[PBEsol+SOC] L10 PtNi (P4/mmm): magnetization M = 0.41 μB/atom; vs experimental value: PtNi (disordered, Fm-3m): saturation moment per atom 0.25 μB (disordered, vibrating sample magnetometer)
[HSE06+D3] tin disulfide (P21/c), (100)-plane biaxial strain: -1%: computed lowest direct band-gap energy E_dir = 3.058 eV, elastic strain energy = 0.749 meV/atom, average in-plane normal stress (+ tensile, − compressive) = -0.344 GPa; vs experimental value: unstrained SnS2 (CdI2 type, P-3m1): smallest direct gap 2.88 eV (single crystal, forbidden direct transitions, optical absorption)
[GGA-PBEsol] ordered Sc0.5In0.5N (R-3m): min. optical phonon freq. at Γ (imag. as negative) = 133.2 cm-1, average ε∞ = 9.094, n∞ (orientational average) = 3.016, refractive index difference ne − no = -0.088
[LAK] intermetallic Ru6CoCu (Pm-3) (remark: doubtful: it includes the strain energy of another functional's geometry): formation energy from the elements = 0.37 eV atom⁻¹
[r²SCAN] intermetallic Ta7W (Cmmm), +2% axial strain in the [100] direction: largest W–ligand distance in the first coordination shell = 2.806 Å, average lateral strain = -0.754 %
[r2SCAN+rVV10] RhCo2Cu2Al (Imm2): spin polarization P close to the Fermi level = -53.15 %, maximum site-projected spin moment = 1.938 μ_B
[r2SCAN+rVV10] hafnium zirconium tin telluride HfZrSnTe6 (P3m1), (11-20)-plane biaxial strain: +0.8%: a = 4.049 Å, length of lattice vector c = 20.50 Å, ρ_calc = 6.619 g/cm3, mean nearest-neighbour (NN) spacing = 2.914 Å, shortest Zr–X distance (X in the first shell) = 2.915 Å, largest Zr–ligand distance in the first coordination shell = 2.925 Å
[HSE06+D3(BJ)] GeTiSe3 (R-3) (remark: doubtful: a missing or small moment may come from starting with too little spin, or none): computed band gap Eg = 0.00 eV
[r²SCAN] yttrium copper oxide Y3CuO (P4/mbm): formation energy from the elements = -1.32 eV atom⁻¹
[DD-r2SCANH] CdNi2Br6 (P-31m): magnetization M = 0.44 μB/atom
[HSE06+D3] gamma-InSe (R3m), +2.4% biaxial strain in the (10-10) plane: (10-10) out-of-plane strain = -0.877 %
[HSE] potassium lithium hafnium telluride K2Li2HfTe4 (C2/m): mean distance between the Te site and its first-shell neighbors = 2.815 Å